Simulation summary

Within DFT (r2SCAN), tetragonal Mn₃Ga (P4mm) is found to have a nearest-neighbour spacing d(Mn–Mn) of 2.67 Å and a nearest-neighbour Mn–Ga distance of 2.68 Å.